DFT results

compound, system, theory, quadrupole coupling eQVzz/h of ⁷⁵As [MHz], net spin on the atom (in its Voronoi cell) [electrons]
zinc-blende gallium arsenide, "As antisite on the Ga site (As_Ga), charge +1, spin 1/2, about Td symmetry, nucleus: As with 4 As at 2.53 to 2.54 Å, part of the defect, 2.53 Å from the atom with the most spin", DD-PBE0 on HSE06 geometries, 0.00, 0.063